DFT results

PET-OMat-S (machine-learned potential) run on monoclinic CdHgZn4Se2Te4 (space group P2) (remark: doubtful: the cell and its end members may not have kept one structure) finished: formation energy referenced to the P2 phases of CdZn2SeTe2 and HgZn2SeTe2 = 0.263 meV/atom